Computed values

Compound & Case & Functional & Remark & Result \\
\hline
initially clean (0001) facet of α-phase Al$_2$O$_3$ with HCl adsorbed to a surface density of 0.7 × 10¹⁴ molecules/cm² & 1.37 nm^2 surface supercell & r2SCAN+rVV10 & - & mean atoms-in-molecules (AIM) charge by Bader partitioning for added Cl with Al coordination number 1 -0.85 e; mean Cl-Al bond distance for added Cl coordinated to 1 Al 2.121 Å \\
restructured a-InGaZnO$_4$ with OH groups after adsorption of 1.7 HF molecules per nm² & 1.16 nm^2 surface supercell & r2SCAN+rVV10 & a rebuilt layer, which a real surface needn't reach; one patch of a glass that a learned potential made & mean atoms-in-molecules (AIM) charge by Bader partitioning for added F with Ga coordination number 1 -0.77 e; mean F-Ga bond distance for added F coordinated to 1 Ga 1.809 Å \\
aminated monoclinic HfO2(001), with 3.8 bridging NH2 and 3.8 bridging OH per nm², after replacing 0.9 NH2 per nm² by Br & 1.05 nm^2 surface supercell & r2SCAN+rVV10 & a rebuilt layer, which a real surface needn't reach; the starting surface has a lower form & mean atoms-in-molecules (AIM) charge by Bader partitioning for added Br with Hf coordination number 1 -0.72 e; mean Br-Hf bond distance for added Br coordinated to 1 Hf 2.735 Å \\
α-quartz SiO$_2$(0001) with an initial geminal silanol density of 9.7 OH nm⁻², following HCl adsorption at 2.8 nm⁻² & 1.44 nm^2 surface supercell & r2SCAN+rVV10 & - & mean atoms-in-molecules (AIM) charge by Bader partitioning for added Cl with H coordination number 1 -0.43 e; mean Cl-H bond distance for added Cl coordinated to 1 H 1.331 Å \\
initially bare TiN(100), after adsorbing 2.8 H per nm² & 0.71 nm² cell & r2SCAN+rVV10 & - & mean atoms-in-molecules (AIM) charge by Bader partitioning for added H with Ti coordination number 1 -0.51 e; mean H-Ti bond distance for added H coordinated to 1 Ti 1.746 Å \\
HF/GaAs(110) (8.9 molecules nm⁻² adsorbed on the clean surface) & 1.35 nm^2 surface supercell & r2SCAN+rVV10 & - & mean Bader charge (added F bonded to 1 Ga and 1 H) -0.77 e; mean F-Ga bond length (added F bonded to 1 Ga and 1 H) 1.945 Å; mean F-H bond length (added F bonded to 1 Ga and 1 H) 1.148 Å \\
H/Ni(100) with 8.3 H atoms nm⁻² adsorbed on the originally clean surface & 0.96 nm^2 surface supercell & r2SCAN+rVV10 & - & mean atoms-in-molecules (AIM) charge by Bader partitioning for added H with Ni coordination number 4 -0.27 e; mean H-Ni bond distance for added H coordinated to 4 Ni 1.826 Å \\
initially unpassivated, dimerized germanium (100) in the buckled p(2×2) structure, after adsorbing 3.1 nitrogen atoms per nm² & 1.28 nm^2 surface supercell & r2SCAN+rVV10 & a rebuilt layer, which a real surface needn't reach & average Bader partial charge on added N with 3-fold Ge coordination and at least one bonded Ge more than 0.6 Å above it -1.55 e; d$_{avg}$(N–Ge) for introduced N bound to 3 Ge (the highest of them more than 0.6 Å above that N) 1.885 Å \\
HF/AlN(10$\bar{1}$0) (3.2 molecules nm⁻² adsorbed on the clean surface) & 0.93 nm^2 surface supercell & r2SCAN+rVV10 & - & mean atoms-in-molecules (AIM) charge by Bader partitioning for added F with Al coordination number 1 -0.89 e; mean F-Al bond distance for added F coordinated to 1 Al 1.669 Å \\
initially bare Cu(100), after adsorbing 7.9 Br per nm² & 1.01 nm² cell & r2SCAN+rVV10 & - & mean atoms-in-molecules (AIM) charge by Bader partitioning for added Br with Cu coordination number 4 -0.44 e; mean Br-Cu bond distance for added Br coordinated to 4 Cu 2.540 Å \\
rearranged, initially bare β-Si$_3$N$_4$(0001) with 2.0 N/nm² each replaced by 3 F & 1.50 nm^2 surface supercell & r2SCAN+rVV10 & a rebuilt layer, which a real surface needn't reach & mean atoms-in-molecules (AIM) charge by Bader partitioning for added F with Si coordination number 1 -0.86 e; mean F-Si bond distance for added F coordinated to 1 Si 1.572 Å \\
OH/H$_2$O-terminated GaN(0001) (3:1, one ligand on every top Ga) after HCl adsorption at 1.0 nm⁻² & 1.05 nm^2 surface supercell & r2SCAN+rVV10 & the polar slab has an unscreened field; the starting surface has a lower form & mean atoms-in-molecules (AIM) charge by Bader partitioning for added Cl with Ga coordination number 1 -0.64 e; mean Cl-Ga bond distance for added Cl coordinated to 1 Ga 2.207 Å \\
fluorinated TiO$_2$(110) (rutile, rearranged, with terminal F and μ-F) + 3.5 adsorbed HF per nm² & 1.15 nm^2 surface supercell & r2SCAN+rVV10 & a rebuilt layer, which a real surface needn't reach; sensitive to the slab's thickness & mean atoms-in-molecules (AIM) charge by Bader partitioning for added H with O coordination number 1 0.69 e; mean H-O bond distance for added H coordinated to 1 O 0.996 Å \\
HCl/MgO(100) (0.7 molecules nm⁻² adsorbed on the clean surface) & 1.41 nm^2 surface supercell & r2SCAN+rVV10 & - & mean atoms-in-molecules (AIM) charge by Bader partitioning for added Cl with Mg coordination number 1 -0.83 e; mean Cl-Mg bond distance for added Cl coordinated to 1 Mg 2.480 Å \\
Si0.5Ge0.5(100)-(2×1), with one H on each dimer atom, after replacing 4.9 H per nm² by Br & 1.23 nm² cell & r2SCAN+rVV10 & one random arrangement of the alloy & mean atoms-in-molecules (AIM) charge by Bader partitioning for added Br with Si coordination number 1 -0.68 e; mean Br-Si bond distance for added Br coordinated to 1 Si 2.226 Å \\
bixbyite-type In$_2$O$_3$(111) prehydroxylated with 3.4 OH/nm² in bridge sites, after uptake of 2.3 HCl/nm² & 1.78 nm^2 surface supercell & r2SCAN+rVV10 & a rebuilt layer, which a real surface needn't reach & mean atoms-in-molecules (AIM) charge by Bader partitioning for added H with O coordination number 1 0.61 e; mean H-O bond distance for added H coordinated to 1 O 0.984 Å \\